We ran r2SCAN+rVV10 on P2₁/c TaON (100) on a Pmc2₁ ScAlN₂ (010) [wurtzite (10-10)] substrate and found that its ideal work of separation (W_sep) is 1.93 J/m^2, its shortest distance across the interface is 2.06 Å and its interface dipole potential is 0.947 eV.

We ran r2SCAN+rVV10 on Im-3m Mo(110) on R-3m PtCoO2(01-12) and found that its ideal work of separation (W_sep) is 3.86 J/m^2, its shortest distance across the interface is 2.00 Å and its contact potential is -0.315 eV.

We ran r2SCAN+rVV10 on Fd3̄m HfW₂ (111) on a P6₃/mmc K₃Sb (0001) substrate (remark: this method failed a lab check: work of separation) and found that its ideal work of separation (W_sep) is 1.25 J/m^2.

When Al₁₅NbTa₂Zr₂ in P4/mmm is calculated with PBEsol, the shear modulus is 94 GPa and the elastic modulus is 226 GPa.

When KNaFeAlO4 in P41 is calculated with r2SCAN+U, the net magnetic moment μ is 0.0 Bohr magnetons per atom.

We ran HSE06 with spin–orbit coupling on the In₀.₆₂₅Ga₀.₃₇₅As₀.₈₇₅P₀.₁₂₅/In₀.₅Al₀.₅As₀.₅P₀.₅ interface, strained to InP (001) and found that its conduction band offset of In₀.₅Al₀.₅As₀.₅P₀.₅ with respect to In₀.₆₂₅Ga₀.₃₇₅As₀.₈₇₅P₀.₁₂₅ is 0.749 eV, its valence band offset of In₀.₆₂₅Ga₀.₃₇₅As₀.₈₇₅P₀.₁₂₅ with respect to In₀.₅Al₀.₅As₀.₅P₀.₅ is 0.368 eV, its calculated band gap of In₀.₆₂₅Ga₀.₃₇₅As₀.₈₇₅P₀.₁₂₅ is 0.659 eV and its calculated band gap of In₀.₅Al₀.₅As₀.₅P₀.₅ is 1.78 eV.

We ran a fit to the RPA's screening (on r2SCAN's bands) on chalcopyrite As₂BeGe and found that its range-separation parameter μ is 1.23 Å⁻¹.

When P63/mmc Ru(10-10) on Pnma SrHfO3(101) is calculated with r2SCAN+rVV10, the shortest distance across the interface is 2.15 Å and the interface dipole potential is 1.46 eV.

When Fm-3m Ag(110) on I-42d CuAlTe2(110) is calculated with r2SCAN+rVV10 with HSE06 band edges (remark: this method failed a lab check: a barrier's change between two metals on one substrate), the n-type Schottky barrier height is 1.43 eV and the p-type Schottky barrier height is 0.682 eV.

When I41/amd TiO2(112) on I41/a AgTcO4(001) is calculated with r2SCAN+rVV10 with HSE06 band edges, the valence band offset of TiO₂ with respect to AgTcO₄ is 0.180 eV and the conduction band offset of TiO₂ with respect to AgTcO₄ is 1.26 eV.

We ran r2SCAN+rVV10 on Fm-3m Au(111) on F-43m BeSe(110) (remark: this method failed a lab check: work of separation) and found that its ideal work of separation (W_sep) is 0.780 J/m^2.

When the Al₀.₁₈₇₅Ga₀.₈₁₂₅As/MgS interface, strained to GaAs (110) is calculated with HSE06 with spin–orbit coupling, the valence band offset of Al₀.₁₈₇₅Ga₀.₈₁₂₅As with respect to MgS is 2.68 eV, the calculated band gap of Al₀.₁₈₇₅Ga₀.₈₁₂₅As is 1.53 eV and the calculated band gap of MgS is 4.53 eV.

We ran r2SCAN+rVV10 with HSE06 band edges on a film of Pnma Ni₂Si (001) on Fm3̄m CdF₂ (111) (remark: this method failed a lab check: a barrier's change between two metals on one substrate) and found that its n-type Schottky barrier height is 0.338 eV and its p-type Schottky barrier height is 4.89 eV.

We ran r2SCAN+rVV10 on the Nb₂O₅ (100) (B-type pentoxide type)/Re (0001) interface and found that its interfacial distance is 1.46 Å.

We ran r2SCAN+rVV10 on Fm3̄m NaCl (100) on a P4/nmm TmOI (001) substrate, lattice match 2 and found that its ideal work of separation (W_sep) is 0.175 J/m^2, its shortest distance across the interface is 3.69 Å and its interface dipole potential is 0.0677 eV.

When ZrSi₂ in contact with ZnS (001) is calculated with r2SCAN, the areal energy density of the interface is -0.279 J/m^2.

When B₂Nb₂W in P4/mbm is calculated with r2SCAN, the shear modulus is 205 GPa and the elastic modulus is 496 GPa.

When a film of C2/m TaTe₂ (201̄) on Fm3̄m RbBr (100) is calculated with r2SCAN+rVV10 with HSE06 band edges (remark: this method failed a lab check: a barrier's change between two metals on one substrate), the n-type Schottky barrier height is 3.64 eV and the p-type Schottky barrier height is 1.72 eV.

We ran r2SCAN with HSE06 band edges on LaSi2 on BP(001) (remark: this method failed a lab check: a barrier's change between two contacts on one III–V crystal; this method failed a lab check: a barrier's change between two nitrides or other such compounds on Si or Ge) and found that its n-type Schottky barrier height is 0.845 eV and its p-type Schottky barrier height is 1.10 eV.

We ran r2SCAN+rVV10 with HSE06 band edges on R3̄m KLuS₂ (0001) with a P4/nmm BiOCl (001) overlayer and found that its valence band offset of BiOCl with respect to KLuS₂ is -3.19 eV and its conduction band offset of BiOCl with respect to KLuS₂ is -3.11 eV.

We ran r2SCAN on the (001) surface of Ge₂O₇Tl₂ in C2/m and found that its IP is 7.2 eV.

We ran r2SCAN+U on Fe₂K₂O₆Si in P4₃ and found that its density ρ is 2.88 g/cc and its energy relative to competing phases is 22 meV atom⁻¹.

When C₉Li in P6/mmm is calculated with r2SCAN, the net magnetic moment μ is 0.0 Bohr magnetons per atom.

We ran r2SCAN+rVV10 on Fm-3m Rh(111) on I4/mmm Pt2Si(101) and found that its ideal work of separation (W_sep) is 3.21 J/m^2, its shortest distance across the interface is 2.51 Å and its contact potential is 0.215 eV.

We ran r2SCAN+rVV10 with HSE06 band edges on Fm3̄m HfO₂ (110) with a Pnma LaYO₃ (001) overlayer and found that its valence band offset of LaYO₃ with respect to HfO₂ is -0.475 eV and its conduction band offset of LaYO₃ with respect to HfO₂ is 0.449 eV.

We ran r2SCAN+rVV10 with HSE06 band edges on a film of P2₁/m MoTe₂ (001) on Fm3̄m Li₂Te (111) (remark: this method failed a lab check: a barrier's change between two metals on one substrate) and found that its n-type Schottky barrier height is 2.86 eV and its p-type Schottky barrier height is 0.0627 eV.

We ran r2SCAN on α-Al₂O₃ and found that its energy released upon reaction with solid Ni is 0.00 eV per Ni atom and its first-stage gravimetric Ni uptake capacity is 0.0 %.

When GaAs0.5Sb0.5/In0.0625Al0.9375As on In0.0625Al0.9375As(001) is calculated with HSE06 with spin–orbit coupling, the conduction band offset of In₀.₀₆₂₅Al₀.₉₃₇₅As with respect to GaAs₀.₅Sb₀.₅ is -0.0324 eV, the valence band offset of GaAs₀.₅Sb₀.₅ with respect to In₀.₀₆₂₅Al₀.₉₃₇₅As is 1.15 eV, the calculated band gap of GaAs₀.₅Sb₀.₅ is 0.853 eV and the calculated band gap of In₀.₀₆₂₅Al₀.₉₃₇₅As is 1.97 eV.

We ran r2SCAN+rVV10 on C₅GaHf₄Mo₂ in P6₃/mmc (partner: Cu(111)) and found that its work of adhesion to Cu(111) (r2SCAN+rVV10) is 4.23 J/m^2.

We ran HSE06 with spin–orbit coupling on In0.75Al0.25As/In0.1875Al0.0625Ga0.75Sb on In0.75Al0.25As(001) and found that its conduction band offset of In₀.₁₈₇₅Al₀.₀₆₂₅Ga₀.₇₅Sb with respect to In₀.₇₅Al₀.₂₅As is 0.638 eV, its valence band offset of In₀.₇₅Al₀.₂₅As with respect to In₀.₁₈₇₅Al₀.₀₆₂₅Ga₀.₇₅Sb is -0.905 eV, its calculated band gap of In₀.₇₅Al₀.₂₅As is 0.851 eV and its calculated band gap of In₀.₁₈₇₅Al₀.₀₆₂₅Ga₀.₇₅Sb is 0.584 eV.

We ran r2SCAN+rVV10 on Ca₄GeHf₃O₁₂ in P1̄ (partner: Al(001)) and found that its work of adhesion to Al(001) (r2SCAN+rVV10) is 1.51 J/m^2 and its wetting ratio with the aluminum (001) surface calculated using r2SCAN with the rVV10 van der Waals correction is 0.62.

When V2B3 in Cmcm is calculated with r2SCAN, the shear modulus is 253 GPa and the elastic modulus is 591 GPa.